Compound; Case; Functional; Remark; Harmonic vibrational frequency [1/cm]
α-cristobalite SiO2(101) with 4.9 single silanols per nm²; band of the bend of OH bonded to Hf and Si (one mode per cell) at the reacting site before the step O-HfCl3* + N2H4 → O-HfCl2(NHNH2)* + HCl (earlier: HfCl4 binds at O-H and loses Cl as HCl), 1.6 nm² cell; PBEsol; such values missed their lab check in r2SCAN+rVV10; 1152
Cl-terminated Si(001)-(2×1); band of the Ge-Cl stretch of Cl bonded to Ge (one mode per cell) at the reacting site before the step SiCl2(g) + Cl* → SiCl3* (at a surface Ge atom next to Ge), 2.4 nm² supercell; PBEsol; -; 396